* Li2PdO3 (lithium palladium oxide) [C2/m, monoclinic]: PBEsol (remark: without LO-TO splitting) highest-frequency Γ mode without LO–TO splitting 576 1/cm
* Ni-Cu-In compound NiCu2In4 [R-3m, rhombohedral], (0001) biaxial strain, ε = +2%: PBEsol (remark: without LO-TO splitting) highest-frequency Γ mode without LO–TO splitting 252 1/cm
* ordered Mg0.2Zn0.8O [R3m, rhombohedral]: PBEsol (remark: without LO-TO splitting) highest-frequency Γ mode without LO–TO splitting 603 1/cm
* dilead trioxide (Pb2O3) [P2_1/c, monoclinic], ε_[100] = +2%, uniaxial: r²SCAN (remark: without LO-TO splitting) highest-frequency Γ mode without LO–TO splitting 566 1/cm
* PtSBr2 [P2_1/m, monoclinic], +2% biaxial strain in (100), no Poisson relaxation: LDA (remark: without LO-TO splitting) highest-frequency Γ mode without LO–TO splitting 378 1/cm
* ordered Si0.5Sn0.5 [Cm, monoclinic]: PBEsol (remark: without LO-TO splitting) highest-frequency Γ mode without LO–TO splitting 451 1/cm
* Li6YLuAs4 [C2/m], +3% biaxial strain in the (100) plane: PET-OMat-S (machine-learned potential) (remark: without LO-TO splitting) highest-frequency Γ mode without LO–TO splitting 417 1/cm
* ordered NbS0.75Se1.25 [P3m1, trigonal]: rVV10 (remark: without LO-TO splitting) highest-frequency Γ mode without LO–TO splitting 348 1/cm
* InVSe2 (indium vanadium selenide) [P-6m2, hexagonal]: MACE-MPA-0 (machine-learned potential) (remark: without LO-TO splitting) highest-frequency Γ mode without LO–TO splitting 284 1/cm
* Fe-Co-Pt-Ni compound Fe2CoPtNi2 [P4mm, tetragonal], (110) biaxial strain, ε = -2.4%: PBEsol (remark: without LO-TO splitting) highest-frequency Γ mode without LO–TO splitting 300 1/cm
* Ca-Au-Zn compound CaAuZn2 [R3m, rhombohedral]: PET-MAD-S 1.6 (machine-learned potential) (remark: without LO-TO splitting) highest-frequency Γ mode without LO–TO splitting 199 1/cm
* PtRhSi (platinum rhodium silicide) [F-43m, cubic]: MACE-MPA-0 (machine-learned potential) (remark: without LO-TO splitting) highest-frequency Γ mode without LO–TO splitting 324 1/cm